Computed values

Compound  Case  Functional  r_Mo–H (bond cleaved in the reaction) [Å]  Mo–H Mayer BO (bond cleaved in the reaction)  r_H–O (bond cleaved in the reaction) [Å]  H–O Mayer BO (bond cleaved in the reaction)  Separation of the molybdenum and oxygen atoms between which the reaction forms a bond [Å]  Molybdenum-oxygen bond order from Mayer analysis for the bond that the reaction forms
the reactant complex of the gas-phase reaction MoH2Cp2 + SiF(OH)(OSiH3)2 → MoH(OSiF(OSiH3)2)Cp2 + H2  singlet; second reactant: a molecular model of a silanol beside a fluoride; surface modeled: silica  ωB97X-D3(BJ)  1.67  0.80  0.98  0.87  3.60  0.00